MACE-MPA-0 (machine-learned potential) gives GaAlBP3 (C2221) a mean atomic volume of 17 Å^3/atom.